DFT results

the aqueous cleavage of the Si-N bond of Si(NH2)3-NH2 (a cluster model of silicon nitride) by HF, 6 further explicit waters, etchant at 1 mol/L, associative path; LC-ωPBE-D3(BJ)/SMD//B3LYP-D4 (remark: this method missed its lab check; ωB97M-V's Si-N barriers are far below those from measured etch rates); effective activation Gibbs energy at 25 °C (maximum rise above the lowest preceding minimum, reactants included) 26.7 kJ mol⁻¹; log10(k_Eyring/s⁻¹) per bond at 25 °C with 1 mol/L etchant 8.1
acidic Mo–O hydrolysis (cluster: MoO₂(OH)-OMoO₂OH, model for: MoO₃, etchant: aq. H₃O⁺), 6 further explicit waters, etchant at 1 mol/L, hydrolysis; r2SCAN-D4/SMD//B3LYP-D4 (remark: this method missed its lab check; the metal has fewer neighbors than in many solids, so may react far more easily than its film; the metal may hold too few waters; ωB97M-V's barriers on metals are below measured ones; forms with a further bridge, which can be much lower, were left out); effective activation Gibbs energy at 25 °C (maximum rise above the lowest preceding minimum, reactants included) 34.5 kJ mol⁻¹; log10(k_Eyring/s⁻¹) per bond at 25 °C with 1 mol/L etchant 6.7
the aqueous cleavage of the Si-C bond of Si(OH)3-CH3 (a cluster model of a low-k organosilicate) by HF, no further explicit waters, etchant at 1 mol/L, associative path; PBE0-D3(BJ)/SMD//B3LYP-D4 (remark: this method missed its lab check); effective activation Gibbs energy at 25 °C (maximum rise above the lowest preceding minimum, reactants included) 152.4 kJ mol⁻¹; log10(k_Eyring/s⁻¹) per bond at 25 °C with 1 mol/L etchant -13.9
acid-hydrolytic rupture of the Si–N linkage of SiF₃-N(SiH₃)₂ (a molecular model of silicon nitride) by H₃O⁺ in aqueous media, 4 further explicit waters, etchant at 1 mol/L, associative path; LC-ωPBE-D3(BJ)/SMD//B3LYP-D4 (remark: this method missed its lab check; probably too high, as the hydronium must stay beside the bond; ωB97M-V's Si-N barriers are far below those from measured etch rates); effective activation Gibbs energy at 25 °C (maximum rise above the lowest preceding minimum, reactants included) 47.4 kJ mol⁻¹; log10(k_Eyring/s⁻¹) per bond at 25 °C with 1 mol/L etchant 4.5
the aqueous cleavage of the Si-O bond of SiF3-OTi(OH)3 (a cluster model of a silicate of Ti) by HF2⁻, 3 further explicit waters, etchant at 1 mol/L, associative path; PBE0-D3(BJ)/SMD//B3LYP-D4 (remark: this method missed its lab check; the metal has fewer neighbors than in many solids, so may react far more easily than its film; the metal may hold too few waters; forms with a further bridge, which can be much lower, were left out); effective activation Gibbs energy at 25 °C (maximum rise above the lowest preceding minimum, reactants included) 47.5 kJ mol⁻¹; log10(k_Eyring/s⁻¹) per bond at 25 °C with 1 mol/L etchant 4.5
Al–Sb bond cleavage in Al(OH)₂(H₂O)-SbH₂ (a cluster model of AlSb) by HCl in aqueous solution, 3 further explicit waters, etchant at 1 mol/L, its parts already together, a path on which the metal first binds the new group; ωB97M-V/SMD//B3LYP-D4 (remark: this method missed its lab check; the metal has fewer neighbors than in many solids, so may react far more easily than its film; the metal may hold too few waters; ωB97M-V's barriers on metals are below measured ones); effective activation Gibbs energy at 25 °C (maximum rise above the lowest preceding minimum, reactants included) 34.0 kJ mol⁻¹; log10 of the Eyring rate constant per bond (s⁻¹) at 25 °C and 1 M preassociated etchant 6.8
attack by H₂O₂, with retention of its O–O bond, that ruptures the Si–O bond of a SiF₃-OSi(OH)₃ cluster representing SiO₂ in aqueous medium, 3 further explicit waters, etchant at 1 mol/L, associative path; PBE0-D3(BJ)/SMD//B3LYP-D4 (remark: this method missed its lab check); effective activation Gibbs energy at 25 °C (maximum rise above the lowest preceding minimum, reactants included) 59.6 kJ mol⁻¹; log10(k_Eyring/s⁻¹) per bond at 25 °C with 1 mol/L etchant 2.3
H₃PO₄ attack on the Si–N bond of Si(SiH₃)₂(NH₂)–NHSiH₃ (SiRN cluster model) in water, 3 further explicit waters, etchant at 1 mol/L, associative path; PBE0-D3(BJ)/SMD//B3LYP-D4 (remark: this method missed its lab check; rough, as its top isn't a saddle; ωB97M-V's Si-N barriers are far below those from measured etch rates); effective activation Gibbs energy at 25 °C (maximum rise above the lowest preceding minimum, reactants included) 23.3 kJ mol⁻¹; log10(k_Eyring/s⁻¹) per bond at 25 °C with 1 mol/L etchant 8.7
F⁻ attack on a WO₂(OH)-OWO₂OH cluster representing WO₃ with W–O bond rupture in aqueous medium, 2 further explicit waters, etchant at 1 mol/L, a path on which the metal first binds the new group; PBE0-D3(BJ)/SMD//B3LYP-D4 (remark: this method missed its lab check; the metal has fewer neighbors than in many solids, so may react far more easily than its film; the metal may hold too few waters; ωB97M-V's barriers on metals are below measured ones; forms with a further bridge, which can be much lower, were left out); effective activation Gibbs energy at 25 °C (maximum rise above the lowest preceding minimum, reactants included) 33.3 kJ mol⁻¹; log10(k_Eyring/s⁻¹) per bond at 25 °C with 1 mol/L etchant 7.0
aqueous oxidation of the Ge-H bond of GeH(SiH₃)₂-H (a SiGe cluster model) by H₂O₂ with HF, 3 further explicit waters, etchant at 1 mol/L, its parts already together, one-step oxidation; r2SCAN-D4/SMD//B3LYP-D4 (remark: this method missed its lab check; B3LYP-D4 and ωB97M-V disagree, so the saddle may be misplaced; ωB97M-V's barriers for Ge and SiGe are far above those from measured etch rates); effective activation Gibbs energy at 25 °C (maximum rise above the lowest preceding minimum, reactants included) 80.9 kJ mol⁻¹; log10 of the Eyring rate constant per bond (s⁻¹) at 25 °C and 1 M preassociated etchant -1.4
reaction of water with Si(OH)₃–CH₂SiH₃ (model compound for SiC or SiCO) that cleaves the Si–C linkage in aqueous solution, 6 further explicit waters, in pure water, a second alternative to the lowest path found, direct path with no adduct; ωB97M-V/C-PCM//B3LYP-D4 (remark: this method missed its lab check); effective activation Gibbs energy at 25 °C (maximum rise above the lowest preceding minimum, reactants included) 202.5 kJ mol⁻¹
aqueous cleavage of the Si-O bond of SiH2(SiH3)-OH (a cluster model of silicon) by OH⁻, 3 further explicit waters, etchant at 1 mol/L, associative path; ωB97M-V/C-PCM//B3LYP-D4 (remark: this method missed its lab check); effective activation Gibbs energy at 25 °C (maximum rise above the lowest preceding minimum, reactants included) 48.1 kJ mol⁻¹; log10(k_Eyring/s⁻¹) per bond at 25 °C with 1 mol/L etchant 4.4